* Ca3As2P [P-62m], under uniaxial strain of -0.75% in the [0001] direction: DFT-HSE06 lowest optical phonon frequency at Γ (imaginary shown as negative) 92.19 cm⁻¹
* YInF4 [C2/c], constrained to the ScInF4 lattice: DFT-r2SCAN lowest optical phonon frequency at Γ (imaginary shown as negative) 27.83 cm⁻¹, mean high-frequency relative permittivity 3.227, mean long-wavelength refractive index 1.796